DFT results

Cr3Co [No. 223], -0.8% uniaxial strain along [001]; DFT (r2SCAN) (remark: doubtful); orbital contribution to the magnetic moment of the most magnetic element: 0.062 μ_B; strain energy: 1.059 meV per atom; stress along the uniaxial loading direction (positive for tension): -3.715 GPa
La2AsPO8 [I-4], -1% uniaxial strain along [100]; DFT-PBEsol; atomic volume: 12.7 A^3/atom
Sr4Te3 [R-3m]; GAM; G_VRH: 14.09 GPa; E_Hill: 35.31 GPa; elastic modulus C11: 42.16 GPa; elastic modulus C12: 14.48 GPa; elastic modulus C13: 13.95 GPa; elastic modulus C33: 45.39 GPa
Sb3Se4 [No. 166]; HSE12; DOS within ~0.2 eV of EF: 0.315 states/eV per atom
Au3Sn [No. 225]; DFT-PBEsol; atomic volume: 18.7 A^3/atom
UPt2In [No. 225]; MS0 (remark: not the ground state); formation energy: -0.46 eV atom⁻¹
Al7P2NSb4 [No. 160]; DFT-PBEsol; formation energy: -0.14 eV atom⁻¹
MgCd2Zn4Te7 [No. 160], +1.5% biaxial strain in the (0001) plane; DFT-PBEsol; computed direct band gap: 0.820 eV
SiZr2N [Immm]; MACE-MPA-0 (machine-learned potential) (remark: without LO-TO splitting); top zone-centre optical mode: 715 cm-1
Mg2ZnSb2 [Ibam]; DFT-PBEsol; atomic volume: 23.3 A^3/atom
Al7As4Sb3 [No. 146], +2.4% uniaxial strain along [0001], other dimensions held; LAK; orientationally averaged effective hole mass (harmonic average): 0.261 m0
TaV2Ge2 [No. 127], +1% uniaxial strain along [100]; DFT (r2SCAN); reflectivity at 589 nm: 52.78 %; index of refraction at 589 nm: 3.178; k (589 nm): 3.077; index of refraction at 193 nm: 2.349; k (193 nm): 2.529
La7O5F11 [C2]; DFT-PBEsol; mean first-shell distance at the La site: 2.455 Å
barium digermanide [No. 139]; DFT (r2SCAN); compression modulus: 50 GPa
Sn6H18F2N2Pd [C2/m], at 1.5 GPa; GW (G0W0@PBE); computed direct band gap: 3.619 eV
CaMgCo4 [No. 216], +1.5% uniaxial strain along [001]; DFT-PBEsol; total magnetic moment per atom: 0.92 μ_B/atom
BaSrMgGa2P4 [No. 8]; mBEEF; CBM effective mass: 0.34 m0
Hg2ZnSe3 [No. 164]; DFT (r2SCAN); atomic volume: 22.0 A^3/atom
Pb3Hg2S4Te [No. 44], on the lattice of Cd3Hg2S4Te; DFT-PBEsol; orientationally averaged effective hole mass (harmonic average): 1.281 m0
CoAl6Ge2 [No. 189], P-62m order with 42% unlike pairs; DFT (r2SCAN); mass density: 4.138 g/cm³; mean distance to the closest neighbouring atom: 2.474 Å; cell parameter a: 6.597 Å; lattice constant c: 7.797 Å
ordered Hf0.5Ti0.5TaSi2 [No. 47]; optB88-vdW; DOS within ~0.2 eV of EF: 0.490 states/eV per atom
tungstic oxide [No. 113], +0.5% biaxial strain in the (110) plane; hybrid DFT (HSE06); computed direct band gap: 2.438 eV; strain energy: 0.367 meV per atom; direction-averaged in-plane stress σip (positive for tension): 1.215 GPa [lab value: unstrained WO3 (P21/c): smallest direct gap 3.5 eV (direct optical gap, photoelectrochemical)]
Mn3FePt4 [No. 10]; DFT (r2SCAN) (remark: doubtful: it includes the strain energy of another functional's geometry); formation energy: -0.54 eV atom⁻¹
sodium chromium disulfide [No. 164], on the lattice of NaRhS2; PET-OMat-S (machine-learned potential); G_VRH: 36.78 GPa; E_Hill: 91.77 GPa; elastic modulus C11: 120.6 GPa; elastic modulus C12: 33.20 GPa; elastic modulus C13: 32.97 GPa; elastic modulus C33: 106.8 GPa